{"compound": "ZnSnI₄Br₂", "system": "sheet", "method": "DFT-LDA", "remark": "doubtful: it includes the strain energy of another functional's geometry", "ΔE_mix vs. isostructural 2D ZnSnBr₆ and 2D ZnSnI₆ [meV/atom]": 4.418}